Calculated properties

1. NaTl2In3Cl6 (C2/m): r2SCAN+rVV10 electron effective mass along an axis tilted 17 degrees from [10−1] 0.27 m0, effective electron mass in the b direction 0.60 m0, electron effective mass along an axis tilted 13 degrees from [101] 0.89 m0
2. NiPd2As2 (No. 72): r2SCAN meta-GGA volume-normalized absorption cross section of a small nanosphere in water (400–700 nm) 14 μm²/μm³, volume-normalized absorption cross section of a small nanosphere in water (700–1350 nm) 4.1 μm²/μm³